DFT results

We ran HSE06 ΔSCF on r2SCAN+rVV10 geometries on an F atom (bonded to Si; one of 2 alike) of intact adsorbed SiF2 on β-Si3N4(0001) with 6.0 NH2 and 6.0 NH per nm² (coverage 0.67 per nm²) (remark: its lab check passed, but had no case like this; at best metastable, as a reacted form is lower) and found that its F 1s core ionization energy (relative to the vacuum level of the surface with no adsorbate, calibrated using one experimental peak) is 689.18 eV.
We ran DFT (r2SCAN) on migration of the aluminum interstitial in TaC (Fm-3m) and found that its QTAIM charge of Al in the ground-state configuration is 2.34 e, its m_Al, lowest-energy state is 0.0 μB, its defect relaxation volume in the ground state is 18.5 Å³, its d_min(Al-C) in the lowest-energy configuration is 1.92 angstrom and its d_min(Al-Ta) in the lowest-energy configuration is 2.35 angstrom.
When the removal of one surface atom as H2O(g) on HBr/β-Ga2O3(010) (reconstructed, initially bare, HBr coverage 2.9 nm⁻²) (surface unit cell of 1.37 nm²) is calculated with rev-vdW-DF2//r2SCAN+rVV10 (remark: not checked against measurements; an upper bound), the energy required for removal at the least strongly held site found, any ligands being taken from the surface is 1.77 eV.
When the (7 -1 1) surface of Cu (Fm-3m) (unreconstructed, vicinal to (100)) is calculated with LDA on rescaled PBEsol geometries (remark: not checked against measurements), the work function is 4.83 eV.
When the nitrogen-lithium pair (N_O–Li_Zn) in InGaZnO4 (P2/m) (Ga and Zn ordered in rows, charge +3, C1 symmetry, local vibrational mode: the 2nd highest of 3 found about its light atoms, an asymmetric O-N-O stretch) is calculated with DFT (r2SCAN) (remark: its lab check passed, but had no case like this; further local modes may be missing), the Δω_harm (¹⁴N → ¹⁵N at the defect N) is -16.7 cm^-1 and the harmonic frequency shift on replacing the defect's ⁷Li with ⁶Li is 3.0 cm^-1.
When CH2C* dissociation into CH2* and C* on the Co/Si-terminated CoSi(100) surface is calculated with rev-vdW-DF2 (remark: this method missed its lab check), the activation barrier relative to the adsorbed reactant is 1.90 eV.
When Hf0.5Zr0.5O2 in the monoclinic P21/c phase (polar-phase (001) in-plane lattice, ε_∥ = -1%, this phase in its lowest-energy epitaxial orientation, single quasirandom Hf16Zr16O64 supercell) is calculated with r2SCAN+rVV10, the average dynamical charge of Hf, Born (transverse) is 5.19 e, the average dynamical charge of Zr, Born (transverse) is 5.26 e and the average dynamical charge of O, Born (transverse) is -2.61 e.
We ran RPBE on rescaled rev-vdW-DF2 geometries on Ge-doped Mo(111) (one substitutional Ge in the topmost layer) (remark: the same calculation in rev-vdW-DF2 missed its lab check on pure metals) and found that its E_sub (Ge replacing Mo, solid Ge and Mo as references) is -1.62 eV and its segregation energy relative to the equivalent site 5.2 Å below the surface (negative if this site is favored) is -2.09 eV.